DFT results

bare Ru(0001) surface, reaction Ru(EtCp)2 → C14H17Ru* + H* (by C-H scission; Ru(EtCp)2 = bis(ethylcyclopentadienyl)ruthenium) at a full inhibitor layer of butyltrihydroxysilane (bound by Si(nBu)(OH)3 → SiC4H11O3* + ½ H2; 5.1 per nm²), A = 1.57 nm² per cell by r²SCAN+rVV10 (remark: not checked against measurements; from a constrained structure, not a true saddle) -> transition-state energy (relative to the separated reactants) 4.30 eV, activation barrier (from the adsorbed state) 5.00 eV, shift of the transition-state energy by the inhibitor (inhibited less uninhibited surface, each at its best site) 6.59 eV
hydroxylated monoclinic HfO2(-111), with 2.3 terminal OH and 2.3 bridging OH per nm², reaction Ru(tmm)(CO)3 → RuC7H6O3* (in which the surface's O-H bond parts; Ru(tmm)(CO)3 = tricarbonyl(trimethylenemethane)ruthenium) at a full inhibitor layer of (dimethylamino)trimethylsilane (bound by SiMe3(NMe2) + H* → SiC3H9* + C2H7N; 3.1 per nm²), less one molecule per cell,, 1.31 nm² cell by r²SCAN+rVV10 (remark: not checked against measurements; the reference layer relaxed to a lower form) -> transition-state energy (relative to the separated reactants) 0.21 eV, activation barrier (from the adsorbed state) 0.87 eV, shift of the transition-state energy by the inhibitor (inhibited less uninhibited surface, each at its best site) 0.50 eV, reaction energy (from the separated reactants to the adsorbed products) -0.67 eV